First-principles data

compound	symmetry	case	theory	remark	result
wurtzite BeO	-	migration of the N interstitial, path: the lowest for long-range travel, charge -3	r2SCAN	not checked against measurements	energy barrier to migration with the cell volume changed hydrostatically by -1.5% 2.993 eV; energy barrier to migration with the cell volume changed hydrostatically by +1.5% 2.836 eV; activation energy for migration under +2% biaxial strain in the (001) plane 2.878 eV; E_m under [100] uniaxial stress at -1% strain (most favourable orientation) 2.900 eV; E_m under [100] uniaxial stress at +1% strain (most favourable orientation) 2.920 eV
Cu2O	Pn-3m	N migration by the interstitial mechanism, path: the lowest for long-range travel, charge +1	r2SCAN	a rival form or path lies close; the supercell may bias an open shell's anisotropy; not checked against measurements	energy barrier to migration with the cell volume changed hydrostatically by -1.5% 0.925 eV; energy barrier to migration with the cell volume changed hydrostatically by +1.5% 1.028 eV; minimum hopping barrier among orientations at ε_biaxial = -2% in the (001) plane 0.987 eV; minimum hopping barrier among orientations at ε_biaxial = +2% in the (001) plane 1.006 eV; E_m under [110] uniaxial stress at -1% strain (most favourable orientation) 0.948 eV; E_m under [110] uniaxial stress at +1% strain (most favourable orientation) 0.964 eV
face-centered cubic Au	-	Au-vacancy-assisted migration of Au-site Ga, path: the lowest for long-range travel	PBEsol	a rival form or path lies close; this method missed its lab check	energy barrier to migration with the cell volume changed hydrostatically by -1.5% 0.501 eV; energy barrier to migration with the cell volume changed hydrostatically by +1.5% 0.432 eV; minimum hopping barrier among orientations at ε_biaxial = -2% in the (111) plane 0.433 eV; minimum hopping barrier among orientations at ε_biaxial = +2% in the (111) plane 0.411 eV; E_m under [100] uniaxial stress at -1% strain (most favourable orientation) 0.453 eV; E_m under [100] uniaxial stress at +1% strain (most favourable orientation) 0.428 eV
alpha-quartz GeO2	-	O-vacancy-assisted migration of O-site C, path: the lowest for long-range travel, charge 0	r2SCAN	a rival form or path lies close; the supercell may bias an open shell's anisotropy; not checked against measurements	energy barrier to migration with the cell volume changed hydrostatically by -1.5% 2.668 eV; energy barrier to migration with the cell volume changed hydrostatically by +1.5% 2.601 eV; activation energy for migration under -2% biaxial strain in the (001) plane 2.604 eV; activation energy for migration under +2% biaxial strain in the (001) plane 2.666 eV; E_m under [100] uniaxial stress at -1% strain (most favourable orientation) 2.644 eV; E_m under [100] uniaxial stress at +1% strain (most favourable orientation) 2.659 eV
CuAu-type InGaAs2	-	migration of the Ca interstitial, an ordered alloy, path: the lowest for long-range travel within one plane, charge +2	r2SCAN	a rival form or path lies close; not checked against measurements	energy barrier to migration with the cell volume changed hydrostatically by -1.5% 1.277 eV; energy barrier to migration with the cell volume changed hydrostatically by +1.5% 1.196 eV; activation energy for migration under -2% biaxial strain in the (001) plane 1.292 eV; activation energy for migration under +2% biaxial strain in the (001) plane 1.159 eV; lowest migration barrier over all orientations with uniaxial stress along tetragonal [100] giving -1% strain 1.216 eV; lowest migration barrier over all orientations with uniaxial stress along tetragonal [100] giving +1% strain 1.184 eV
zinc-blende ZnS	F-43m	migration of the Mn interstitial, path: the lowest for long-range travel, charge +2	r2SCAN	not checked against measurements	energy barrier to migration with the cell volume changed hydrostatically by -1.5% 0.830 eV; energy barrier to migration with the cell volume changed hydrostatically by +1.5% 0.805 eV; minimum hopping barrier among orientations at ε_biaxial = -2% in the (001) plane 0.825 eV; minimum hopping barrier among orientations at ε_biaxial = +2% in the (001) plane 0.797 eV; E_m under [110] uniaxial stress at -1% strain (most favourable orientation) 0.808 eV; E_m under [110] uniaxial stress at +1% strain (most favourable orientation) 0.802 eV
HfSiO4	I41/amd	Au migration by the interstitial mechanism, path: the lowest for long-range travel along one line, charge -1	r2SCAN	a rival form or path lies close; not checked against measurements	energy barrier to migration with the cell volume changed hydrostatically by -1.5% 0.400 eV; energy barrier to migration with the cell volume changed hydrostatically by +1.5% 0.365 eV; activation energy for migration under -2% biaxial strain in the (001) plane 0.462 eV; activation energy for migration under +2% biaxial strain in the (001) plane 0.219 eV; E_m under [100] uniaxial stress at -1% strain (most favourable orientation) 0.411 eV; E_m under [100] uniaxial stress at +1% strain (most favourable orientation) 0.332 eV
tetragonal rutile SnO2	-	Sn-vacancy-assisted migration of Sn-site Zr, path: the lowest for long-range travel, charge -4	r2SCAN	not checked against measurements	energy barrier to migration with the cell volume changed hydrostatically by -1.5% 3.364 eV; energy barrier to migration with the cell volume changed hydrostatically by +1.5% 3.458 eV; activation energy for migration under -2% biaxial strain in the (001) plane 3.228 eV; E_m under [100] uniaxial stress at -1% strain (most favourable orientation) 3.327 eV; E_m under [100] uniaxial stress at +1% strain (most favourable orientation) 3.344 eV
3C-SiC	F-43m	Co migration by the interstitial mechanism, path: the lowest for long-range travel, charge +1	r2SCAN	not checked against measurements	energy barrier to migration with the cell volume changed hydrostatically by -1.5% 2.299 eV; energy barrier to migration with the cell volume changed hydrostatically by +1.5% 2.139 eV; minimum hopping barrier among orientations at ε_biaxial = -2% in the (001) plane 2.282 eV; minimum hopping barrier among orientations at ε_biaxial = +2% in the (001) plane 2.012 eV; E_m under [110] uniaxial stress at -1% strain (most favourable orientation) 2.172 eV; E_m under [110] uniaxial stress at +1% strain (most favourable orientation) 2.095 eV